Computed values

We ran LAK on r²SCAN geometries on an O atom (bonded to 1 Ga and 3 Zn; 2.51 Å from the defect) at interstitial H (charge -1; as H on metal; nearest metals Zn at 1.6 Å, Zn at 1.8 Å, Zn at 3.0 Å, Zn at 3.0 Å and Zn at 3.2 Å) in amorphous GaZnO_x (Ga/Zn = 1/5) (remark: such values missed their lab check; a learned potential made the glass; usually not the lowest form at this charge; the sign means little, as η is near 1) and found that its oxygen-17 quadrupolar coupling C_Q is -1.82 MHz.
We ran HSE06 on r²SCAN geometries on an O atom (bonded to 2 Ga and 1 Zn; 3.54 Å from the defect) at an O vacancy (charge +2; the missing O was bonded to 2 In and 2 Zn; nearest metals Zn at 2.1 Å, In at 2.2 Å, In at 2.3 Å, Zn at 2.5 Å and Ga at 2.7 Å) in amorphous InGaZnO₄ generated with a cooling rate of 3 K/ps (remark: such values missed their lab check; a learned potential made the glass; includes a lasting rearrangement of the glass) and found that its oxygen-17 quadrupolar coupling C_Q is 5.67 MHz.
We ran rev-vdW-DF2 on the H-transfer step from adsorbed NH₂ to the Ir(100) surface, NH₂* → NH* + H* (remark: this method missed its lab check) and found that its activation energy from the adsorbed reactant is 1.25 eV.
When a surface O atom (bonded to H and Si, and to Mn of the adsorbate; level with the adsorbate-free surface's top heavy atom) beside the adsorbed product of the step O-Mn(EtCp)* + H2O → O-Mn(OH)* + EtCpH (earlier: Mn(EtCp)2 binds at O-H and loses EtCp as EtCpH) on hydroxylated α-cristobalite SiO₂(101) (single silanols, 4.9 OH/nm²) (coverage 0.61 per nm²) is calculated with r²SCAN ΔSCF on r²SCAN+rVV10 geometries (remark: its lab check passed, but had no case like this; the product may have lower forms), the binding energy Eb of the oxygen 1s level with respect to the vacuum level of the surface without adsorbates (calibrated to one measured line) is 539.64 eV, the O 1s chemical shift referenced to the substrate's own O 1s line is 1.67 eV, the initial-state term of ΔEB(O 1s) relative to the substrate line is 1.27 eV and the relaxation contribution to the O 1s chemical shift with respect to the substrate peak is 0.40 eV.
When cobalt interstitial in amorphous TeO₂ (Fermi level at mid-gap) is calculated with r2SCAN meta-GGA (remark: not checked against measurements; a learned potential made the glass), the thermodynamically stable charge state is 2 e.
When an adsorbed hydrogen atom on a molybdenum (110) surface already bearing 1.7 acetylacetonate groups per square nanometer (1.75 nm² cell, acac: acetylacetonate) is calculated with rev-vdW-DF2 (remark: the search may have missed a lower arrangement of the layer), the nearest surface Mo distance from adsorbate H is 1.94 angstrom.
We ran r²SCAN+rVV10 on a shorted capacitor of polar (Pca21) Hf0.5Zr0.5O2 (001) between W(110) electrodes (8 cation planes thick, ordered alloy, bcc W strained to fit the film, abrupt single-domain model, polarization counted from cubic fluorite, with Sc in place of all the outermost cations and 1/2 O removed for each outermost cation at its top interface, polarized toward the top interface) (remark: not checked against measurements; the film became distorted at an interface) and found that its through-thickness electric field in the film (positive along P, negative against it) is -3.5 MV/cm.
When GaSb in F-43m (under a constant hydrostatic pressure of 8 GPa, in shear on (111) along [11-2], other stresses relaxed, stress and strain counted from the hydrostatic state) is calculated with r2SCAN meta-GGA, the strain perpendicular to the slip plane at a shear strain of 21% is -0.1 %, the strain perpendicular to the slip plane at a shear strain of 24.5% is -0.3 % and the strain perpendicular to the slip plane at a shear strain of 28% is -0.7 %.
We ran transition-state theory on rev-vdW-DF2//r²SCAN+rVV10 on the etch step (*Ge)GeI3 → *GeI + GeI2(g) (GeI2 leaving; once the site has reacted with 2 HI) on (111) surface of germanium with one H atop every top-layer Ge atom (1.25 nm² cell) (remark: r2SCAN+rVV10 missed its lab check on barriers; the products lie above the transition state; the saddle may be that of another motion) and found that its log10 of the rate coefficient for barrier crossing in s⁻¹ at 25 °C is 6.0, its log10 of the rate coefficient for barrier crossing in s⁻¹ at 250 °C is 9.0 and its log10 of the rate coefficient for barrier crossing in s⁻¹ at 600 °C is 10.6.
When Ru(dmbd)(CO)3 adsorbed on Ru(0001) precovered with 7.5 CO per nm² (1.59 nm² cell, dmbd: 2,3-dimethylbutadiene) is calculated with rev-vdW-DF2, the shortest adsorbate-surface Ru-Ru bond length is 2.68 angstrom, the nearest surface Ru distance from adsorbate C is 1.99 angstrom, the nearest surface Ru distance from adsorbate O is 2.20 angstrom, the max. Ru-C bond length (adsorbate) is 2.29 angstrom, the longest intra-adsorbate C-C bond length is 1.50 angstrom and the max. C-O bond length (adsorbate) is 1.25 angstrom.
When Ag at the In position (Ag_In) in cubic indium monophosphide in F4̄3m (net spin 1 μB at charge -1 and 0 μB at charge -2) is calculated with HISS + one-dimensional multiphonon theory with HSE06 coupling (remark: from an extrapolated curve; other routes probably dominate; such values missed their lab check badly, and real capture can be far faster), the direct multiphonon hole capture cross-section at 300 K, charge state -2 is 1.4e-20 cm².
When an O atom (bonded to 4 In; 3.79 Å from the defect) at interstitial H (charge -1; as H on metal; nearest metals In at 2.1 Å, In at 2.2 Å, In at 2.4 Å, In at 2.5 Å and In at 3.2 Å) in non-crystalline In₂O₃ is calculated with r2SCAN meta-GGA (remark: not checked against measurements; a learned potential made the glass; usually not the lowest form at this charge; includes a lasting rearrangement of the glass; without the cell's charged background, about 0.2 eV higher per unit of positive charge; with the core hole its sign may differ), the O 1s binding energy shift in the initial-state approximation, relative to the O mean in the pristine film is -0.24 eV and the initial-state ΔBE(O 1s) vs. the same atom without the defect is 0.01 eV.
When zinc blende AlN co-doped with 8.33% Sr and 8.33% Ti on the cation sites (stress-free, one quasi-random Al40Sr4Ti4N48 cell) is calculated with HSE06 on r²SCAN+rVV10 geometries (remark: this method missed its lab check), the computed energy band gap (counting any defect levels) is 2.75 eV.
When the reaction SiH₃N(CH₃)₂* → SiH₂N(CH₃)₂* + H* on Si-terminated MnP-type RhSi(011) (axes b < a < c) precovered with 10.1 F per nm² (1.58 nm² cell) is calculated with optB88-vdW//rev-vdW-DF2 (remark: the same calculation in rev-vdW-DF2 missed its lab check on clean surfaces' barriers; the layer has a lower arrangement that the search missed; the surface itself rearranges; counts from the reactant's rearranged layer; may include a further rebuilding of the surface; any barrier to entering the layer is left out), the transition-state energy referenced to the vapor-phase reactant is -0.85 eV.
We ran r2SCAN meta-GGA on a Ga vacancy near the Si₃N₄ interface on both polar faces of Al₀.₂₅Ga₀.₇₅N (3.9 Å into the Al0.25Ga0.75N from interface 2, the N face, (000-1), of Al0.25Ga0.75N against Si3N4, at a site bonded to 4 N) (remark: one site in one model; the defect moves or rebonds away from this site; the same calculation in HSE06 missed its lab check) and found that its effective Hubbard correlation energy U of the defect at charge +2 is -0.88 eV and its effective Hubbard correlation energy U of the defect at charge +1 is 0.89 eV.
When S at the O position (S_O) in hafnium zirconate (HfZrO₄) in Pc (polar orthorhombic phase, Hf and Zr in alternate (001) planes, charge +3, spin 1/2, on the O site with 2 Hf and 1 Zr at a mean 2.11 Å, about C1 symmetry, nucleus: S with 1 O at 1.64 Å, 1 Zr at 2.46 Å and 3 Hf at 2.51 to 3.03 Å, part of the defect and with the most spin) is calculated with PBEsol on HSE06 geometries (remark: this charge is never the stable one), the ³³S NQCC is 45.2 MHz and the Voronoi spin population of the atom is 0.415 electrons.